PrZn₅ (P6/mmm, no. 191) by r2SCAN, with independent particles => extinction coefficient k of the film at 365 nm 3.68, real part of the film's complex refractive index at 365 nm 2.37
NaMgAs (P4/nmm) by ensemble Monte Carlo (on r2SCAN's valleys corrected by HSE06) => drift velocity of electrons at 600 K in an electric field of 100 kV/cm 0.68 10⁷ cm/s